Computed values

cyclo[CCH(O)CHCHCHCH] adsorbed on Mo(111) by rev-vdW-DF2 -> Bader charge on the adsorbate (net) -1.94 e, adsorption-induced work function change at a coverage of one adsorbate per 1.2 nm² -0.32 eV, harmonic ν_max of the adsorbate 3067 cm^-1
CH3CH2CH2C on the (10-15) surface of ruthenium by rev-vdW-DF2 -> Bader charge on the adsorbate (net) -0.52 e, adsorption-induced work function change at a coverage of one adsorbate per 1.35 nm² -0.45 eV, harmonic ν_max of the adsorbate 3008 cm^-1